Simulation summary

| formula | system | theory | remark | result |
|---|---|---|---|---|
| amorphous Si3N4 with 4.3×10¹⁴ cm⁻² NH2 and 4.3×10¹⁴ cm⁻² NH | methoxo(methyl)bis(methylcyclopentadienyl)hafnium adsorbed on a full inhibitor layer of acetylacetone (enol) (bound by Hacac + NH2* → C5H7O2* + NH3; 3.4 per nm²), less one molecule per cell,, simulation cell cross-section 1.16 nm² | transition-state theory on ωB97M-V//r2SCAN+rVV10 | not checked against measurements; one patch of a glass that a learned potential made; the slab has a lower form; with estimated vibrations | Arrhenius E_a for molecular desorption at 250 °C 0.98 eV; log10 of the first-order rate constant for molecular desorption in s⁻¹ at 150 °C 7.1; log10 of the first-order rate constant for molecular desorption in s⁻¹ at 250 °C 9.3; log10 of the first-order rate constant for molecular desorption in s⁻¹ at 350 °C 10.8 |
| Si(100)-(2×1), with one H on each dimer atom | HfCl4 adsorbed on a full inhibitor layer of butylphosphonic acid (bound by BuPO3H2 + H* → PC4H10O3* + H2; 5.1 per nm²), 1.18 nm² cell | transition-state theory on rev-vdW-DF2//r2SCAN+rVV10 | not checked against measurements; with estimated vibrations | Arrhenius E_a for molecular desorption at 250 °C 0.36 eV; log10 of the first-order rate constant for molecular desorption in s⁻¹ at 150 °C 12.1; log10 of the first-order rate constant for molecular desorption in s⁻¹ at 250 °C 13.0 |
| amorphous Al2O3 with 7.2 OH per nm² | Mo(CO)6 adsorbed on a full inhibitor layer of butylamine (bound by BuNH2 + OH* → C4H10N* + H2O; 3.6 per nm²), 1.11 nm² cell | transition-state theory on r2SCAN+rVV10 | not checked against measurements; one patch of a glass that a learned potential made; the slab has a lower form; with estimated vibrations | Arrhenius E_a for molecular desorption at 250 °C 0.43 eV; log10 of the frequency factor for molecular desorption in s⁻¹ at 250 °C 16.4; log10 of the first-order rate constant for molecular desorption in s⁻¹ at 150 °C 11.2; log10 of the first-order rate constant for molecular desorption in s⁻¹ at 250 °C 12.3; log10 of the first-order rate constant for molecular desorption in s⁻¹ at 350 °C 12.9 |
| pristine W(110) | bis(cyclopentadienyl)dihydridomolybdenum adsorbed on a full inhibitor layer of butanethiol (bound by BuSH → C4H9* + S* + ½ H2; 2.7 per nm²), less one molecule per cell,, simulation cell cross-section 1.48 nm² | transition-state theory on optB88-vdW//r2SCAN+rVV10 | not checked against measurements; with estimated vibrations | Arrhenius E_a for molecular desorption at 250 °C 2.67 eV; log10 of the first-order rate constant for molecular desorption in s⁻¹ at 150 °C -14.0; log10 of the first-order rate constant for molecular desorption in s⁻¹ at 250 °C -7.9; log10 of the first-order rate constant for molecular desorption in s⁻¹ at 350 °C -3.8 |
| amorphous SiO2 with 4.1 OH per nm² | H2 adsorbed on a full inhibitor layer of acetic acid (bound by AcOH + OH* → C2H3O2* + H2O; 3.4 per nm²), 1.45 nm² cell | transition-state theory on optB88-vdW//r2SCAN+rVV10 | r2SCAN+rVV10 missed its lab check on layers' densities and losses; one patch of a glass that a learned potential made; the slab has a lower form | Arrhenius E_a for molecular desorption at 250 °C 0.06 eV; log10 of the first-order rate constant for molecular desorption in s⁻¹ at 150 °C 12.1; log10 of the first-order rate constant for molecular desorption in s⁻¹ at 250 °C 12.3; log10 of the first-order rate constant for molecular desorption in s⁻¹ at 350 °C 12.3; log10 of the first-order rate constant for molecular desorption in s⁻¹ at 450 °C 12.4 |
| amorphous MoO3 with 4.1 OH per nm² (a model of molybdenum's native oxide) | tetrakis(dimethylamido)hafnium adsorbed on a full inhibitor layer of (dimethylamino)trimethylsilane (bound by SiMe3(NMe2) + H* → SiC3H9* + C2H7N; 2.7 per nm²), less one molecule per cell,, 1.46 nm² cell | transition-state theory on rev-vdW-DF2//r2SCAN+rVV10 | not checked against measurements; one patch of a glass that a learned potential made; with estimated vibrations | Arrhenius E_a for molecular desorption at 250 °C 1.03 eV; log10 of the first-order rate constant for molecular desorption in s⁻¹ at 150 °C 7.6; log10 of the first-order rate constant for molecular desorption in s⁻¹ at 250 °C 10.0; log10 of the first-order rate constant for molecular desorption in s⁻¹ at 350 °C 11.6 |
| bare Ru(0001) | (1,3-cyclohexadiene)(p-cymene)ruthenium adsorbed on a full inhibitor layer of aniline (bound by aniline → C6H6N* + ½ H2; 1.9 per nm²), less one molecule per cell,, 1.57 nm² cell | transition-state theory on optB88-vdW//r2SCAN+rVV10 | not checked against measurements; crowded by its periodic images; with estimated vibrations | Arrhenius E_a for molecular desorption at 250 °C 2.35 eV; log10 of the first-order rate constant for molecular desorption in s⁻¹ at 150 °C -8.3; log10 of the first-order rate constant for molecular desorption in s⁻¹ at 250 °C -2.9; log10 of the first-order rate constant for molecular desorption in s⁻¹ at 350 °C 0.7 |
| pristine Pt(111) | RuO4 adsorbed, simulation cell cross-section 1.07 nm² | transition-state theory on rev-vdW-DF2//r2SCAN+rVV10 | this method missed its lab check on desorption; a structure isn't fully relaxed; its electronic state is in doubt | Arrhenius E_a for molecular desorption at 250 °C 1.68 eV; log10 of the first-order rate constant for molecular desorption in s⁻¹ at 150 °C -3.7; log10 of the first-order rate constant for molecular desorption in s⁻¹ at 250 °C 0.1; log10 of the first-order rate constant for molecular desorption in s⁻¹ at 350 °C 2.7; log10 of the first-order rate constant for molecular desorption in s⁻¹ at 450 °C 4.6 |
| amorphous HfO2 with 6.7 OH per nm² | benzoic acid adsorbed, 1.19 nm² cell | transition-state theory on rev-vdW-DF2//r2SCAN+rVV10 | not checked against measurements; one patch of a glass that a learned potential made | Arrhenius E_a for molecular desorption at 250 °C 1.40 eV; log10 of the first-order rate constant for molecular desorption in s⁻¹ at 150 °C 1.8; log10 of the first-order rate constant for molecular desorption in s⁻¹ at 250 °C 5.1; log10 of the first-order rate constant for molecular desorption in s⁻¹ at 350 °C 7.2; log10 of the first-order rate constant for molecular desorption in s⁻¹ at 450 °C 8.8 |
| Si0.5Ge0.5(100), with OH on each dimer's Si and H on its Ge, on alternate sides of the row | butanethiol adsorbed, simulation cell cross-section 1.22 nm² | transition-state theory on optB88-vdW//r2SCAN+rVV10 | not checked against measurements; one random arrangement of the alloy | Arrhenius E_a for molecular desorption at 250 °C 0.66 eV; log10 of the first-order rate constant for molecular desorption in s⁻¹ at 150 °C 9.4; log10 of the first-order rate constant for molecular desorption in s⁻¹ at 250 °C 10.9; log10 of the first-order rate constant for molecular desorption in s⁻¹ at 350 °C 11.9; log10 of the first-order rate constant for molecular desorption in s⁻¹ at 450 °C 12.6 |
| clean (100) surface of TiN | tricarbonyl(2,3-dimethylbutadiene)ruthenium adsorbed on a full inhibitor layer of acetic acid (bound by AcOH → C2H3O2* + ½ H2; 5.6 per nm²), less one molecule per cell,, simulation cell cross-section 1.78 nm² | transition-state theory on r2SCAN+rVV10 | not checked against measurements; with estimated vibrations | Arrhenius E_a for molecular desorption at 250 °C 1.19 eV; log10 of the frequency factor for molecular desorption in s⁻¹ at 250 °C 20.2; log10 of the first-order rate constant for molecular desorption in s⁻¹ at 150 °C 6.1; log10 of the first-order rate constant for molecular desorption in s⁻¹ at 250 °C 8.8; log10 of the first-order rate constant for molecular desorption in s⁻¹ at 350 °C 10.6 |
| pristine Cu(111) | methoxo(methyl)bis(methylcyclopentadienyl)hafnium adsorbed on a full inhibitor layer of pyridine (bound by pyridine → C5H4N* + ½ H2; 4.7 per nm²), simulation cell cross-section 1.48 nm² | transition-state theory on r2SCAN+rVV10 | not checked against measurements; with estimated vibrations | Arrhenius E_a for molecular desorption at 250 °C 0.60 eV; log10 of the frequency factor for molecular desorption in s⁻¹ at 250 °C 18.8; log10 of the first-order rate constant for molecular desorption in s⁻¹ at 150 °C 11.6; log10 of the first-order rate constant for molecular desorption in s⁻¹ at 250 °C 13.0 |
| pristine Mo(110) | CF3C2H4SH adsorbed, simulation cell cross-section 1.12 nm² | transition-state theory on r2SCAN+rVV10 | - | Arrhenius E_a for molecular desorption at 250 °C 1.82 eV; log10 of the frequency factor for molecular desorption in s⁻¹ at 250 °C 18.5; log10 of the first-order rate constant for molecular desorption in s⁻¹ at 150 °C -3.2; log10 of the first-order rate constant for molecular desorption in s⁻¹ at 250 °C 1.0; log10 of the first-order rate constant for molecular desorption in s⁻¹ at 350 °C 3.8; log10 of the first-order rate constant for molecular desorption in s⁻¹ at 450 °C 5.8 |
| hydroxylated monoclinic ZrO2 (-111) surface with a bridging OH density of 4.5 nm⁻² | MoO2Cl2 adsorbed on a full inhibitor layer of aniline (bound by aniline + OH* → C6H6N* + H2O; 2.3 per nm²), less one molecule per cell,, simulation cell cross-section 1.33 nm² | transition-state theory on rev-vdW-DF2//r2SCAN+rVV10 | not checked against measurements; with estimated vibrations | Arrhenius E_a for molecular desorption at 400 °C 1.75 eV; log10 of the first-order rate constant for molecular desorption in s⁻¹ at 250 °C 1.8; log10 of the first-order rate constant for molecular desorption in s⁻¹ at 400 °C 5.6; log10 of the first-order rate constant for molecular desorption in s⁻¹ at 550 °C 8.0 |
| amorphous TiO2 with 4.1 OH per 100 Å² of surface | tricarbonyl(trimethylenemethane)ruthenium adsorbed on a full inhibitor layer of bis(dimethylamino)dimethylsilane (bound by SiMe2(NMe2)2 + H* → SiC4H12N* + C2H7N; 2.0 per nm²), simulation cell cross-section 1.46 nm² | transition-state theory on r2SCAN+rVV10 | not checked against measurements; one patch of a glass that a learned potential made; with estimated vibrations | Arrhenius E_a for molecular desorption at 250 °C 0.50 eV; log10 of the frequency factor for molecular desorption in s⁻¹ at 250 °C 17.6; log10 of the first-order rate constant for molecular desorption in s⁻¹ at 150 °C 11.5; log10 of the first-order rate constant for molecular desorption in s⁻¹ at 250 °C 12.7 |
| amorphous Ta2O5 with 4.7 OH per 100 Å² of surface | HfCl4 adsorbed on a full inhibitor layer of acetic acid (bound by AcOH + OH* → C2H3O2* + H2O; 3.9 per nm²), simulation cell cross-section 1.27 nm² | transition-state theory on rev-vdW-DF2//r2SCAN+rVV10 | not checked against measurements; one patch of a glass that a learned potential made; the slab has a lower form; with estimated vibrations | Arrhenius E_a for molecular desorption at 250 °C 1.54 eV; log10 of the first-order rate constant for molecular desorption in s⁻¹ at 150 °C -1.4; log10 of the first-order rate constant for molecular desorption in s⁻¹ at 250 °C 2.2; log10 of the first-order rate constant for molecular desorption in s⁻¹ at 350 °C 4.5 |
| amorphous WO3 with 4.1 OH per nm² (a model of tungsten's native oxide) | MoO2Cl2 adsorbed on a full inhibitor layer of bis(dimethylamino)dimethylsilane (bound by SiMe2(NMe2)2 + 2 H* → SiC4H13N* + C2H7N; 2.0 per nm²), less one molecule per cell,, 1.46 nm² cell | transition-state theory on r2SCAN+rVV10 | not checked against measurements; one patch of a glass that a learned potential made; with estimated vibrations | Arrhenius E_a for molecular desorption at 400 °C 1.39 eV; log10 of the frequency factor for molecular desorption in s⁻¹ at 400 °C 17.9; log10 of the first-order rate constant for molecular desorption in s⁻¹ at 250 °C 4.4; log10 of the first-order rate constant for molecular desorption in s⁻¹ at 400 °C 7.5; log10 of the first-order rate constant for molecular desorption in s⁻¹ at 550 °C 9.3 |
| NH2/NH3-terminated AlN(0001), with NH2 on 3/4 and NH3 on 1/4 of the topmost Al atoms | (1,3-cyclohexadiene)(p-cymene)ruthenium adsorbed, simulation cell cross-section 1.00 nm² | transition-state theory on ωB97M-V//r2SCAN+rVV10 | not checked against measurements; crowded by its periodic images; the polar slab has an unscreened field | Arrhenius E_a for molecular desorption at 250 °C 0.92 eV; log10 of the first-order rate constant for molecular desorption in s⁻¹ at 150 °C 6.9; log10 of the first-order rate constant for molecular desorption in s⁻¹ at 250 °C 9.0; log10 of the first-order rate constant for molecular desorption in s⁻¹ at 350 °C 10.4; log10 of the first-order rate constant for molecular desorption in s⁻¹ at 450 °C 11.4 |
| Cu2O(100) with 5.6×10¹⁴ cm⁻² bridging OH (copper native oxide model) | HfCl4 adsorbed, simulation cell cross-section 1.43 nm² | transition-state theory on HSE06-D3(BJ)//r2SCAN+rVV10 | not checked against measurements | Arrhenius E_a for molecular desorption at 250 °C 1.81 eV; log10 of the first-order rate constant for molecular desorption in s⁻¹ at 150 °C -4.5; log10 of the first-order rate constant for molecular desorption in s⁻¹ at 250 °C -0.3; log10 of the first-order rate constant for molecular desorption in s⁻¹ at 350 °C 2.5; log10 of the first-order rate constant for molecular desorption in s⁻¹ at 450 °C 4.5 |
| bare Co(0001) | tetrakis(dimethylamido)hafnium adsorbed on a full inhibitor layer of aniline (bound by aniline → C6H6N* + ½ H2; 2.0 per nm²), 1.47 nm² cell | transition-state theory on optB88-vdW//r2SCAN+rVV10 | not checked against measurements; the inhibitors move aside, over an unknown barrier; with estimated vibrations | Arrhenius E_a for molecular desorption at 250 °C 1.18 eV; log10 of the first-order rate constant for molecular desorption in s⁻¹ at 150 °C 5.1; log10 of the first-order rate constant for molecular desorption in s⁻¹ at 250 °C 7.8; log10 of the first-order rate constant for molecular desorption in s⁻¹ at 350 °C 9.6 |